According to r2SCAN0, monoclinic AgAlS2O8 [C2/m] has a theoretical smallest direct gap of 6.896 eV and a median energy of the optical transitions of 15.83 eV.
According to HSE06 hybrid DFT, monoclinic C16Co3CrNO14 [P2_1/m] (P = 4 GPa) has a theoretical smallest direct gap of 2.938 eV.
According to HSE06 hybrid DFT, K2PbZn2S4 [C2/m] has a theoretical smallest direct gap of 2.561 eV.
At the DFT (PBEsol) level, trigonal Pb3Se2Te [P31m] shows a theoretical smallest direct gap of 0.898 eV.
At the HSE06 hybrid DFT level, monoclinic ordered K2Na0.5Li0.5BP2 [Cm] shows a theoretical smallest direct gap of 2.648 eV and a median energy of the optical transitions of 5.067 eV.
According to r2SCAN+D3(BJ), monoclinic Mo3SSe5 [Cm] (under biaxial strain of +0.75% in the (001) plane) has a theoretical smallest direct gap of 1.523 eV.
According to HSE06 hybrid DFT, rhombohedral Al5B2P2As5 [R3m] has a theoretical smallest direct gap of 1.115 eV.
According to GW (G0W0@HSE06), SrAg2GeS2Se2 [P1] (-3% biaxial strain in the (010) plane) has a theoretical smallest direct gap of 1.425 eV.
When La2O3 (C-form, Ia-3) is measured, the optical gap is 5.6 eV (film, onset of strong absorption, UV absorption edge). According to DFT-LDA, A-lanthanum(III) oxide has a theoretical smallest direct gap of 3.819 eV.
According to HSE12, rhombohedral carbon dioxide [R-3c] has a theoretical smallest direct gap of 8.983 eV.
At the DD-PBE0 level, tetragonal Ga2Se2Te [I4_1md] (+1% (100) biaxial strain, out-of-plane dimension fixed) shows a theoretical smallest direct gap of 2.532 eV.
At the DD-RSH-CAM level, α-Bi2SeO5 [Aem2] (strained +5.4% in shear between [001] and [100]) shows a theoretical smallest direct gap of 5.025 eV.
According to evGW@r2SCAN, triclinic AlBrI2 [P-1] (P = 4 GPa) has a theoretical smallest direct gap of 5.087 eV.
According to Hartree-Fock, PbCdTe2 [P-4m2] has a theoretical smallest direct gap of 5.901 eV.
According to HSE06 hybrid DFT, NaLiSnF6 [P312] has a theoretical smallest direct gap of 7.679 eV.
At the HSE06+D3(BJ) level, triclinic C8H6N2O2Te4 [P-1] (+3% (010) biaxial strain, out-of-plane dimension fixed) shows a theoretical smallest direct gap of 0.460 eV.
According to DFT-LDA, rhombohedral In4Al3Sb7 [R3m] (ordered R3m structure with 29% unlike-atom pairs) (remark: doubtful: the gap is so narrow that the bands may be crossed or inverted) has a theoretical smallest direct gap of 0.108 eV.
At the HSE06 hybrid DFT level, Fr9SbP2 [Immm] shows a theoretical smallest direct gap of 0.745 eV.
According to HSE06 hybrid DFT, KNaTl2Cl8 [I-4] (-2% uniaxial strain along [100]) has a theoretical smallest direct gap of 3.466 eV.
According to HSE06+D3, SeO2 [P212121] has a theoretical smallest direct gap of 4.879 eV and a hole mass (harmonic mean over directions) of 4.772 m_e.
According to HSE06 hybrid DFT, cubic Sc2GeO4 [Fd-3m] (P = 4 GPa) has a theoretical smallest direct gap of 3.501 eV.
According to HSE06 hybrid DFT, tetragonal Ba4Sb2S [I4/mmm] has a theoretical smallest direct gap of 1.368 eV and a hole mass (harmonic mean over directions) of 0.614 m_e.
According to HSE06 hybrid DFT, BeCd3SeTe3 [Amm2] (on the lattice of BeZn3SeTe3) has a theoretical smallest direct gap of 2.257 eV.
Measurements on unstrained FeSi2 (β, Cmce) find a smallest direct gap of 0.87 eV (77 K, optical measurements). According to mTASK, orthorhombic iron disilicide [Cmce] (-3% (010) biaxial strain, out-of-plane dimension fixed) has a theoretical smallest direct gap of 1.577 eV.
At the optB88-vdW level, tetragonal carbon diselenide [P4_2/mnm] shows a theoretical smallest direct gap of 2.058 eV.
At the M11 level, tetragonal ordered In0.25Sc0.25Al0.5N [I-4m2] shows a theoretical smallest direct gap of 8.575 eV.
According to GLLB-SC, CdSnZn2Te4 [I-4] has a theoretical smallest direct gap of 1.664 eV.
According to HSE06 hybrid DFT, rhombohedral Li3SbSSe3 [R3m] has a theoretical smallest direct gap of 3.073 eV.
At the GLLB-SC level, trigonal PbHg3SSe3 [P3m1] shows a theoretical smallest direct gap of 0.544 eV.
As measured, TiS3 (P21/m) has a band gap of 1.3 eV. At the HSE06+D3 level, TiS3 [P21/m] shows a theoretical smallest direct gap of 1.078 eV.
According to HSE06 hybrid DFT, Pb2In2S3Po2 [P-3m1] has a theoretical smallest direct gap of 0.263 eV.
According to r2SCAN meta-GGA, AgCNS [C2/c] (-0.5% biaxial strain in the (100) plane) has a theoretical smallest direct gap of 2.959 eV.